Computed values

r²SCAN gives Cs4CaU3O12 (Im-3m) a formation energy of -2.99 eV atom⁻¹.
r2SCAN+rVV10 gives CsRbSiS3 (C2/m) a formation energy of -1.34 eV atom⁻¹.